Simulation summary

- gaseous Cr(CO)5(NCMe), name: (acetonitrile)pentacarbonylchromium: ωB97M-V//ωB97X-D3(BJ) C 2p share of the extra electron's orbital in the fragmented anion 40 %, Cr 3d share of the extra electron's orbital in the fragmented anion 30 %, O 2p share of the extra electron's orbital in the fragmented anion 19 %, share of the extra electron's orbital in the fragmented anion that lies outside the free atoms' occupied shells 5 %, root-mean-square radius of the extra electron's orbital in the fragmented anion 2.0 Å